The band of the symmetric B-H stretch of BH2 bonded to two Si (one mode per cell) at the reacting site after the step BH3(g) + H* → BH2* + H2(g) (at a surface Si atom) on H-covered Si(001)-2×1 (2.4 nm² cell) was studied in rev-vdW-DF2 (remark: the product may have lower forms), where its harmonic wavenumber equals 2409 cm-1.
The band of the C-C stretch of CH bonded to two C and Hf (the higher in wavenumber of 2 such; 2 modes per cell) at the reacting site before the step O-H* + O-Hf(C5H5)(NMe2)2* → (O)2Hf(C5H5)(NMe2)* + HNMe2 (earlier: HfCp(NMe2)3 binds at O-H and loses NMe2 as HNMe2) on amorphous SiO$_2$ surface carrying 4.1 × 10¹⁴ OH/cm² (1.5 nm² supercell) was studied in r2SCAN+rVV10 (remark: such values missed their lab check in r2SCAN+rVV10; one small patch, and a learned potential made the glass), where its harmonic wavenumber (intensity-weighted mean) equals 1391 cm-1 and its harmonic wavenumber with D in place of H equals 1363 cm-1.